Calculated properties

| compound | space group | system | method | remark | result |
|---|---|---|---|---|---|
| ordered Mg0.5Zn0.5O | Pmc2_1, #26 | lithium atom occupying a magnesium lattice site (Li_Mg), ordered compound, μ_i set to the pure elements | r²SCAN with HSE06 band edges | not checked against measurements | formation energy with Fermi level in mid gap 3.04 eV; most stable charge with Fermi level in mid gap -1 e |
| luzonite Ga3AlAs4 | P-43m | In on Ga's site, an ordered alloy, with the pure elements as reservoirs | HSE06 | not checked against measurements | formation energy with Fermi level in mid gap 0.38 eV; most stable charge with Fermi level in mid gap 0.00 e; formation energy with Fermi level at valence band top (charge 0) 0.38 eV |